Calculated properties

At the r2SCAN+SOC level, AgCu₃ in P4/mmm, No. 123 shows a density of states within about 0.4 eV of the Fermi energy of 0.279 states/eV per atom.